Formula  Space group  Method  Remark  Mixing energy relative to Nb$_4$Mo$_3$Fe and Nb$_4$Mo$_3$Ni in the Pmmm structure [meV atom⁻¹]
NiFeMo$_6$Nb$_8$  Fmmm, No. 69  r2SCAN  doubtful: it includes the strain energy of another functional's geometry  12.69